Computed values

We ran r2SCAN+rVV10 on K3OI (Pm-3m) and found that its potassium 3p occupation number per atom is 6.0, its VBM-referenced center of mass of the occupied K 3p partial DOS is -14.05 eV, its oxygen 2p occupation number per atom is 5.4, its VBM-referenced center of mass of the occupied O 2p partial DOS is -0.47 eV, its iodine 5p occupation number per atom is 5.6 and its VBM-referenced center of mass of the occupied I 5p partial DOS is -3.90 eV.
When SrCa2PdO5 (Immm) is calculated with hybrid DFT (HSE06), the calculated bandgap energy is 1.48 eV.
We ran r2SCAN+rVV10 on the sodium silver zirconium telluride NaAg3ZrTe4 (P-43m, #215) and found that its E_f is -0.56 eV/atom.
We ran DFT (r2SCAN) on the potassium zirconium fluoride K2ZrF6 (C2/c, #15) and found that its me*[001] is 3.2 m_0.
When Pd4Ca2Sb3As (P-4m2, #115) is calculated with DFT (r2SCAN), the unscreened Drude plasma frequency ħω_p is 4.15 eV, the lowest principal unscreened plasma frequency is 3.37 eV, the first (lowest) plasmon energy is 2.49 eV, the spectral width of the transmission window above the plasmon is 0.00 eV, the localised surface plasmon Q factor (−ε1/ε2) for 633 nm light is 0.99 and the solar-weighted absorptance of an optically thick sample is 38 %.
When the W-Ni-Pd compound WNiPd (Cmcm, #63) is calculated with DFT (r2SCAN), the DOS at the Fermi level (SOC included) is 0.61 per eV per atom.
We ran DFT (r2SCAN) on Zr5TiRu4 (P4/mmm) and found that its density of states at the Fermi energy is 0.43 per eV per atom.
When the Y-Ni-Ga compound YNi5Ga7 (Imm2, #44) is calculated with DFT (r2SCAN), the principal EFG component Vzz at the Y site is 3.06 ×10²¹ V/m² and the EFG asymmetry parameter η at the Y site is 0.75.
We ran r2SCAN+U+rVV10 on HgMoCl5 (P-1) and found that its me* at 3° from a is 4.2 m_0 and its electron m* at 20° relative to [01−1] is 31 m_0.
We ran DFT (r2SCAN) on the calcium gold arsenide CaAuAs (P6_3/mmc, #194) (remark: metallic, and in good metals electrons carry most of the heat) and found that its bulk-to-shear modulus ratio is 2.18, its P-wave velocity VP is 3.80 km/s, its shear sound velocity is 2.03 km/s, its mean sound speed is 2.27 km/s, its TD is 239 K and its κL,min is 0.55 W/(m K).
When the strontium bismuth tin oxide SrBi2SnO6 (R3, #146) is calculated with DFT (r2SCAN), the average partial charge on strontium by Bader partitioning is 1.61 e, the average partial charge on bismuth by Bader partitioning is 1.89 e, the average partial charge on tin by Bader partitioning is 2.50 e and the average partial charge on oxygen by Bader partitioning is -1.31 e.
We ran r2SCAN+SOC on YCuTe2 (P3m1) and found that its valence-band split-off energy is 0.65 eV, its valence-band spin splitting Δv is 0.00 meV and its SOC-induced conduction-band spin splitting is 0.00 meV.